DFT results

Compound & Space group & System & Functional & Remark & Result \\
\hline
Li2AuIn & F-43m & at 5 GPa & PBE & - & density of states within about 0.2 eV of the Fermi level 0.289 states/eV per atom; mean Fermi velocity 10.98 10⁵ m/s \\
silver metaphosphate & R-3c, No. 167 & - & PBEsol & doubtful & density of states within about 0.2 eV of the Fermi level 0.152 states/eV per atom \\